When the recoil ejection of MoN from the surface of initially bare Mo(110), then modified (added N: 4.8 per nm²) (kick along the outward normal to the group MoN as a whole with ligands that it shared with its neighbours, which has 10 Mo-Mo, 1 Mo-N and 2 N-Mo bonds to the surface and whose Mo lies 0.94 Å below the highest atom, 0.84 nm² cell at 0 K, one trajectory after a recoil of 10.92 eV) is calculated with r2SCAN molecular dynamics, the outgoing angle θ_out measured from the normal as the Mo gets clear of the surface is 38 deg, the E_kin,∥(Mo) on clearing the surface is 0.22 eV, the instantaneous kinetic energy of the substrate atoms as the Mo breaks clear is 2.10 eV and the largest slab-atom displacement at the moment the ejected Mo comes clear is 0.95 Å.
We ran r2SCAN molecular dynamics on the recoil ejection of SiO2 from the surface of Si0.5Ge0.5(100)-(2×1):H, one H per dimer atom, with an added O areal density of 1.6 nm⁻² (kick along the outward normal to the group SiO2 as a whole with ligands that it shared with its neighbours, which has 1 Si-Si, 1 Si-Ge and 2 O-Si bonds to the surface and whose Si lies 2.70 Å below the highest atom, 1.22 nm² cell at 0 K, one trajectory after a recoil of 13.35 eV) and found that its angle of departure from the surface normal as the recoiling SiO comes clear is 46 deg, its lateral KE of the ejected SiO as it comes clear is 0.54 eV, its rovibrational kinetic energy of SiO as it clears the surface is 0.19 eV, its slab kinetic energy at the moment of SiO escape is 1.95 eV and its maximum atomic displacement in the slab as the SiO clears the surface is 1.30 Å.